Calculated properties

RPBE//r2SCAN+rVV10 gives the etch step CH3F(g) → CH3 (on 3 Ti) + F (on 3 Ti) (CH3F breaking its C-F bond) on uncovered Ti(0001) surface (A = 1.19 nm² per surface cell) (remark: not checked against measurements; its electronic state is in doubt; r2SCAN+rVV10's magnetism here may be an artefact) an intrinsic barrier from the adsorbed state of 0.44 eV, an apparent activation barrier relative to the separated reactants of 0.43 eV and an energy barrier for the back reaction of 3.85 eV.

r2SCAN with spin–orbit coupling + Boltzmann transport with a constant mean free path predicts that orthorhombic NaAuSn in Pnma, No. 62 (r2SCAN-optimized geometry with lattice parameters b < a < c) (remark: not checked against measurements) has a three-axis-averaged transverse orbital Δρ/ρ(0) at Bℓ = 100 T nm (ℓ the mean free path) of 1.6 %, a three-axis-averaged transverse orbital Δρ/ρ(0) at Bℓ = 1000 T nm (ℓ the mean free path) of 41 %, a longitudinal orbital magnetoresistance Δρ/ρ at Bℓ = 100 T nm, averaged over three axes of 0.47 % and a longitudinal orbital magnetoresistance Δρ/ρ at Bℓ = 1000 T nm, averaged over three axes of 9.3 %.

scalar-relativistic LDA predicts that a free pair of neutral copper and lutetium atoms (lowest electronic state found, head-on collision, vs. center-of-mass energy) (remark: not checked against measurements) has a minimum approach distance at an energy of 1 eV of 1.780 Å, a minimum approach distance at an energy of 3 eV of 1.690 Å, a minimum approach distance at an energy of 10 eV of 1.511 Å, a minimum approach distance at an energy of 30 eV of 1.303 Å, a minimum approach distance at an energy of 100 eV of 1.063 Å and a minimum approach distance at an energy of 300 eV of 0.849 Å.

CCSD(T)//ωB97X-D3(BJ) gives e + TaBr → Ta+ + Br- + e (ion-pair production, gas phase) (remark: not checked against measurements; includes a large, rough spin-orbit shift; a ground state's spin is unsure; an atom's spin-orbit lowering may be too small) a 0 K thermochemical threshold energy of 7.94 eV.

HSE06 predicts that Pt on Si's site next to interstitial Na in diamond cubic Si in Fd-3m (net spin 0 μB at charge +1 and 1 μB at charge 0) (remark: the spin is unsure; such values missed their lab check) has a PL FWHM (0 K, electron capture, initial charge +1) of 0.12 eV.

r2SCAN gives a Zn atom (with a share of the trapped electrons; neighbours O at 1.97, 1.97 and 2.00 Å; nearest metal In at 2.56 Å; 2.48 Å from the defect) at an O vacancy holding one H (charge -1; as H on metal; the missing O was bonded to 2 In and 2 Zn; nearest metals Zn at 1.9 Å, In at 2.1 Å, In at 2.1 Å, Zn at 2.5 Å and In at 3.2 Å) in amorphous In-Ga-Zn oxide (In:Ga:Zn = 5:1:6) (remark: such values missed their lab check; a learned potential made the glass; it may ionize in a larger cell; metals trap two of the electrons, and in HSE06 such forms are almost never as stable as charge +1; the sign means little, as η is near 1) a ⁶⁷Zn quadrupole coupling constant (C_Q) of -13.1 MHz and an EFG asymmetry parameter η of 0.91.

PBE0-D3(BJ) on r2SCAN+rVV10 geometries predicts that one NH3 molecule in Si₃₆O₇₅H₆ model of amorphous SiO₂ with a 1:6 OH-to-Si ratio (site of lowest insertion energy in one supercell, nearest atom of the unperturbed glass 2.52 Å from its center, tightest contact N–H 1.65 Å) (remark: not checked against measurements; the glass is a bond-switching model) has an E(host + dissolved gas) − E(host) − E(free gas) of -0.76 eV.

HSE06-D3(BJ)//r2SCAN+rVV10 predicts that the reaction O-H* + HfCp2Cl2 → O-Hf(C5H5)Cl2* + CpH (HfCp2Cl2 = dichlorobis(cyclopentadienyl)hafnium) at a full inhibitor layer of (dimethylamino)trimethylsilane (bound by SiMe3(NMe2) + H* → SiC3H9* + C2H7N; 2.5 per nm²) on a-HfO₂ slab with 6.7 surface OH per nm² (slab cell with a surface area of 1.19 nm²) (remark: not checked against measurements; from a constrained structure, not a true saddle; one patch of a glass that a learned potential made) has a ΔE_TS (vs. separated reactants) of 2.01 eV, a transition-state energy relative to the adsorbed state of 2.96 eV and a transition-state energy difference between the inhibited and uninhibited surfaces (inhibited − uninhibited, each at its best site) of 2.84 eV.

RPBE//rev-vdW-DF2 predicts that the net ALD reaction Ni(PF₃)₄(g) + 6 SiH₂I₂(g) → NiSi₂(s) + 4 H₂(g) + 4 PF₃(g) + 4 SiHI₃(g) (remark: this method missed its lab check, putting depositions too far uphill) has a reaction energy from total electronic energies of 0.63 eV, a free energy change of the reaction at 200 °C, 1 bar of each gas of -2.68 eV, a free energy change of the reaction at 300 °C, 1 bar of each gas of -3.29 eV and a free energy change of the reaction at 400 °C, 1 bar of each gas of -3.91 eV.

B3LYP-D4/C-PCM predicts that the second transition state in the aqueous cleavage of the Si-Si bond of SiH2F-SiH3 (a cluster model of silicon) by water (3 further explicit waters, in pure water, associative path; at this point: Si-Si breaks) (remark: the vibrations don't confirm a saddle) has a silicon–silicon separation along the bond to the leaving group of 3.389 Å and a magnitude of the unstable-mode frequency of 26 cm^-1.

PBEsol predicts that the band of the N-H stretch of NH2 bonded to Hf and Si (the lower in wavenumber of 2 such; one mode per cell) at the reacting site after the step N-H* + HfCl4 → N-HfCl3* + HCl on α-cristobalite SiO2(101) with 4.9 NH2 per nm² (1.6 nm² cell) (remark: such values missed their lab check in r2SCAN+rVV10; one of several forms of this termination; the product may have lower forms) has a harmonic wavenumber of 3263 cm^-1.

LAK on r2SCAN geometries gives an In atom (bonded to 5 O; 3.28 Å from the defect) at interstitial H (charge -1; as H on metal; nearest metals Zn at 1.7 Å, Ga at 1.7 Å, Zn at 2.9 Å, Zn at 3.0 Å and In at 3.3 Å) in In-Ga-Zn oxide (amorphous, 1:1:2 metal atomic ratio) (remark: such values missed their lab check, which had only other elements; a learned potential made the glass; usually not the lowest form at this charge; includes a lasting rearrangement of the glass) a ¹¹⁵In NQCC (C_Q) of -94 MHz.

r2SCAN predicts that the Σ37 (743)[-111] symmetric tilt grain boundary in bcc Nb (remark: not checked against measurements; may depend on the cell's size) has a work of separation into two free surfaces of 4.23 J/m².

RPBE + dilute-defect thermodynamics gives an aluminum-on-tungsten antisite in hexagonal Al₅W in P6₃22, No. 182 (remark: not checked against measurements) an E_f^eff (300 °C, stoichiometric) of 1.29 eV, an E_f^eff (300 °C, 0.2 at.% excess Al) of 0.00 eV and an E_f^eff (300 °C, 0.2 at.% excess W) of 2.95 eV.

ωB97M-V//r2SCAN+rVV10 predicts that Si₂Cl₆ adsorbed on AlN(0001) with NH₂ on 3/4 of the top Al atoms and NH₃ on the remaining 1/4 (coverage 1.00 per nm², reacted: split into Si2NH2Cl5 (with NH2 from the surface, unbound) and Cl (on Al), 1 Si-Cl bond opened) (remark: not checked against measurements; the slab has an unscreened polarization field; other products may be lower) has an adsorption energy with surface reaction, referenced to the gas-phase molecule (exothermic negative) of -1.59 eV.

DD-PBE0 predicts that N on O's site in amorphous Ga2O3 (at an O site originally bonded to Ga at 1.83 Å, Ga at 1.91 Å, Ga at 1.92 Å) (remark: a learned potential made the glass; not checked against measurements, and a related check on crystals missed; a single hole may be bound too weakly; one site in one model) has an effective two-electron correlation energy (U_eff) of 0.78 eV.